Task: estimate the ωB97M-V//ωB97X-D3(BJ) result for the gas-phase oxidative-addition pathway from Co(CO)3 + CH3OH to CoH(CH3O)(CO)3 (remark: this method missed its lab check on activation energies).
Answer: enthalpy of the doublet transition state relative to the separated reactants at 298 K 94.0 kJ mol⁻¹

Task: estimate the CCSD(T)//ωB97X-D3(BJ) result for the gas-phase ligand exchange ZrF4 + SiH(CH3)3 → ZrHF3 + SiF(CH3)3 (remark: not checked against measurements; its basis overbinds saddles with such heavy atoms, so the barrier is probably too low).
Answer: Δ‡H at 298 K (singlet PES, referenced to separated reactants) 78.4 kJ mol⁻¹

Q: What does r²SCAN-D4//ωB97X-D3(BJ) (ωB97X-V for some structures) give for the gas-phase abstraction (η6-ethylbenzene)(η4-1,3-butadiene)ruthenium + O → Ru(cyclo[C(CHCH3)CHCHCHCHCH])(CH2CHCHCH2) + OH (PhEt: ethylbenzene) (remark: the same calculation in ωB97M-V missed its lab check on activation energies; the saddle lies below the separated products)?
A: The enthalpy barrier at 298 K with respect to the free reactants on the triplet potential energy surface is -185.6 kJ mol⁻¹.

Task: estimate the PBE0-D3(BJ)//ωB97X-D3(BJ) result for the gas-phase reaction Si(CH3)4 + CH3SH → Si(CH3)3(SCH3) + CH4 (remark: the same calculation in ωB97M-V missed its lab check on activation energies).
Answer: Δ‡H at 298 K (singlet PES, referenced to separated reactants) 205.3 kJ mol⁻¹

Task: estimate the r²SCAN-D4//ωB97X-D3(BJ) result for the gas-phase addition of HCOOH to MoOCl4 to form Mo(HCOO)(OH)Cl4 (remark: not checked against measurements).
Answer: Δ‡H at 298 K (singlet PES, referenced to separated reactants) 70.6 kJ mol⁻¹

Q: What does ωB97M-V//ωB97X-D3(BJ) give for the gas-phase ligand exchange Rh(C2H4)2(acac) + SiH2Cl2 → Rh(C2H4)2Cl + SiH2ClOC(CH3)(CHC(CH3)(O)) (acac: acetylacetonate) (remark: not checked against measurements; the saddle lies below the separated products)?
A: The Δ‡H at 298 K (singlet PES, referenced to separated reactants) is 54.7 kJ mol⁻¹.

Task: estimate the ωB97M-V//ωB97X-D3(BJ) result for the gas-phase abstraction MoH2(EtCp)2 + H → MoH2(cyclo[C(CHCH3)CHCHCHCH])(EtCp) + H2 (remark: this method missed its lab check on activation energies).
Answer: enthalpy of the doublet transition state relative to the separated reactants at 298 K 24.8 kJ mol⁻¹

Q: What does ωB97M-V//ωB97X-D3(BJ) give for the gas-phase protolysis Rh(EtCp)(chd) + HCOOH → Rh(HCOO)(chd) + EtCpH (EtCpH: 1-ethylcyclopentadiene, chd: 1,3-cyclohexadiene) (remark: this method missed its lab check on activation energies)?
A: The Δ‡H at 298 K (singlet PES, referenced to separated reactants) is 115.5 kJ mol⁻¹.